Calculated properties

a-P2Ti2O9 on top of GaN was studied in dielectric-dependent PBE0 (remark: a learned potential made the glass), where its computed band-gap energy of the gate insulator equals 6.036 eV.

amorphous B0.6Nb0.4O1.9 on 4H-SiC was studied in dielectric-dependent PBE0 (remark: a learned potential made the glass), where its computed band-gap energy of the gate insulator equals 6.251 eV.

Within dielectric-dependent PBE0, a-Al0.8Ti0.2O1.6 on top of ML MoSe2 (remark: a learned potential made the glass; this method failed its lab check) is found to have a computed band-gap energy of the gate insulator of 6.313 eV.

Within dielectric-dependent PBE0, a-Ta0.6Si0.4O2.3 on top of 4H-SiC (remark: a learned potential made the glass) is found to have a computed band-gap energy of the gate insulator of 6.378 eV.